r2SCAN+rVV10 gives the band of the O-H stretch of hydrogen-bonded OH bonded to two La and Mo (one mode per cell) at the reacting site after the step O-H* + MoO2Cl2 → O-MoO2Cl* + HCl on (0001)-oriented hexagonal La$_2$O$_3$ with a hydroxylated surface (OH coverage: 10.0 nm⁻²) (1.2 nm² cell) (remark: not checked against measurements; one of several forms of this termination; the product may have lower forms) an IR band intensity per simulation cell (electric field along the surface normal) of 0.0 km/mol.

HISS gives K on Ga's site in β-Ga2O3 (C2/m) (on the Ga site with 6 O neighbours at a mean 2.00 Å, net spin 1 μB at charge -1 and 0 μB at charge -2) (remark: one charge is never the lowest (negative U); the host also self-traps holes; from an extrapolated curve; such barriers missed their lab check, and real ones can be far lower) a classical thermal barrier for hole capture from the 1D configuration-coordinate model, starting charge state -2 of 0.19 eV.

rev-vdW-DF2 predicts that BH$_2$OC(CF$_3$)(CHC(CF$_3$)(O))* → hfac* + BH$_2$* on Rh(211) (hfac: hexafluoroacetylacetonate) (remark: this method missed its lab check; a lower, chelated state may have been missed) has a transition-state energy relative to the adsorbed reactant of 1.25 eV.

harmonic transition-state theory on rev-vdW-DF2 predicts that the reaction Ir(hfac)(CO)2* → Ir(CO)2* + hfac* on Ir(111) precovered with 7.4 Si per nm² (1.61 nm² cell, hfac: hexafluoroacetylacetonate) (remark: this method missed its lab check on clean surfaces' barriers; the surface itself rearranges; only an estimate, as no saddle converged; may be too fast, as any rise to the separated fragments isn't counted) has a log10 k$_{fwd}$ (s⁻¹) at 200 °C of -1.6, a log10 k$_{fwd}$ (s⁻¹) at 300 °C of 0.9 and a log10 k$_{fwd}$ (s⁻¹) at 400 °C of 2.7.

optB88-vdW//rev-vdW-DF2 predicts that the N$_2$H$_4$* → 2 NH$_2$* step on Mo(110) bearing an adlayer of 4.5 N(CH$_3$)$_2$/nm² (1.12 nm² cell) (remark: not checked against measurements; the layer rearranges into a higher form than its reference, and a lower one may exist) has a reaction energy with each species adsorbed separately of -2.89 eV.

r2SCAN+rVV10 predicts that a gain peak (mostly the O-H stretch of OH bonded to Hf and Ru) in the infrared difference spectrum (after less before, reacting groups only, field normal to the surface, 20 cm-1 line width) of the step O-H* + Ru(EtCp)(dmpd) → O-Ru(EtCp)* + Hdmpd (dmpd = 2,4-dimethylpentadienyl) on hydroxylated ($\bar{1}$11)-oriented monoclinic HfO$_2$ surface with 2.3 × 10¹⁴ terminal and 2.3 × 10¹⁴ bridging OH per cm² (1.3 nm² cell) (remark: not checked against measurements; the product may have lower forms) has a height-matched single-line IR intensity gained per simulation cell of 2.4 km/mol.

r2SCAN on HSE06 geometries predicts that C on Si's site next to C on Si's site in 4H-SiC (P63mc) (4H polytype, charge +1, spin 1/2, on the quasi-cubic site of Si and the quasi-cubic site of Si, about C1 symmetry, nucleus: Si with 4 C at 1.87 to 1.90 Å, 1.9 Å from the atom with the most spin) (remark: the isotropic part lacks core polarization) has an A$_{iso}$(²⁹Si) of 34.6 MHz and a silicon-29 dipolar hyperfine coupling constant (A∥ − A$_{iso}$)/2 of 0.80 MHz.

PBE0-D4//rev-vdW-DF2 predicts that solid Ti(C11H21Si2)2(NH2) (C11H21Si2 has SMILES C[Si](C)(C)c1cc[c-]([Si](C)(C)C)c1) (molecular crystal, space group P21/c, 4 formula units per primitive cell) (remark: the same calculation in rev-vdW-DF2 missed its lab check on differences between like compounds) has an electronic sublimation energy (no vibrational corrections) of 129.5 kJ mol⁻¹, an enthalpy of sublimation at 298 K, estimated as the static sublimation energy minus 2RT of 124.6 kJ mol⁻¹ and a D4 contribution to ΔE$_{sub}$ (static) of 157.0 kJ mol⁻¹.

B3LYP-D4/C-PCM predicts that the intermediate in the aqueous cleavage of the Si-C bond of SiF3-CH2SiH3 (a cluster model of SiC or SiCO) by F⁻ with NH4⁺ (3 further explicit waters, etchant at 1 mol/L, its parts already together, associative path; at this point: adduct) has a Si–C(leaving group) distance of 1.899 Å, an interatomic distance between Si and O in the new bond of 2.065 Å and an angle of the new bond relative to the bond to the leaving group of 179 deg.

ωB97M-V/SMD//B3LYP-D4 predicts that the first intermediate in the aqueous cleavage of the Si-N bond of Si(OH)2F-NHSiH3 (a cluster model of silicon nitride) by OH⁻ with N(CH3)4⁺ (3 further explicit waters, etchant at 1 mol/L, its parts already together, associative path; at this point: adduct) has a Wiberg bond index (WBI) for the Si-N bond to the departing group of 0.73, a net atomic charge of the silicon centre from intrinsic atomic orbitals of 1.85 e and an IAO-derived partial atomic charge on the N being displaced of -1.18 e.

HSE06 predicts that the $\mathrm{Cl_{O}}$–$\mathrm{Ga_{Zr}}$ center in m-zirconium(IV) oxide (charge -1, spin 1/2, on the O site with 3 Zr at a mean 2.09 Å, about C1 symmetry, nucleus: Ga with 5 O at 1.90 to 2.11 Å and 1 Cl at 2.34 Å, part of the defect, 4.63 Å from the atom with the most spin) (remark: this charge is never the stable one) has a site spin magnetisation (Voronoi-cell integration) of 0.000 electrons.

optB86b-vdW gives a bilayer of ZrSSe (Se-Zr-S from the bottom) on GaSe in AbbA AbC stacking (sites lettered from the bottom, anions in capitals, strained to a common lattice) (remark: not checked against measurements) an electrostatic potential jump from the vacuum below to the vacuum above of -116.6 mV.